First-principles data

Crystal  Space group  System  Theory  Electron binding energy with the valence band edge E$_{v}$ taken as zero [eV]
α-Bi2O2(SeO3)  Aem2  O 1s core level  hybrid DFT (HSE06)  527.35